Calculated properties

Crystal & Space group & Theory & Remark & Mixing enthalpy with respect to P4/nmm HgTlCl and P4/nmm CdTlCl [meV per atom] \\
\hline
Cd₃HgTl₄Cl₄ & I4̄2m & vdW-DF3-opt1 & doubtful: it includes the strain energy of another functional's geometry & -3.426 \\